Calculated properties

We ran rev-vdW-DF2//r2SCAN+rVV10 on the etch step *Hf + *NH2 + HF(g) + NH3(g) → *Hf-F + NH3(g) + NH3(g) (HF turning NH2 into NH3, with NH3 as the proton's relay) on aminated monoclinic HfO₂ (001), bearing 3.8 bridging NH₂ per nm² and 3.8 bridging OH per nm² (simulation cell with a 1.06 nm² cross-section parallel to the surface) (remark: not checked against measurements; the surface is metastable, as it has a lower form) and found that its total binding energy of the two co-adsorbed molecules before reaction (negative if bound) is -1.25 eV, its reaction energy from the separated reactants to the separated products is -0.33 eV, its lowest reaction energy found among the sites, separated reactants to separated products is -1.03 eV and its reaction energy with products still adsorbed, relative to the separated reactants is -1.80 eV.
We ran ωB97M-V//ωB97X-D3(BJ) on the gas-phase dissociative electron attachment e⁻ + ZrCp(NH2)3 → Zr(NH2)3 + Cp⁻ (remark: not checked against measurements) and found that its thermodynamic threshold energy at 0 K is 2.36 eV.
When an O atom (bonded to 1 In and 3 Zn; 2.46 Å from the defect) at interstitial H (charge +1; as a hydroxyl; nearest metals Zn at 2.4 Å, Zn at 2.4 Å, Zn at 2.5 Å, Zn at 2.9 Å and Zn at 2.9 Å) in amorphous In-Zn oxide (In:Zn = 1:3) is calculated with HSE06 on r2SCAN geometries (remark: such values missed their lab check; a learned potential made the glass), the ¹⁷O quadrupolar coupling constant C_Q is -1.12 MHz.
When polar orthorhombic (Pca21) ZrO2 with Ce on 12.5% of the cation sites, with the dopants clustered on neighbouring sites (stress-free, Zr28Ce4O64 cell) is calculated with GGA-PBEsol, the lattice parameter a is 5.287 Å, the b-axis lattice parameter is 5.104 Å and the unit-cell dimension along the c axis is 5.129 Å.